With PBEsol, we obtain for the Ce-Pd-Al-In compound CePd2Al3In5 (space group Cm) an average distance from Al to its 7 nearest neighbors of 2.830 angstrom and an average distance from In to its 7 nearest neighbors of 2.891 angstrom.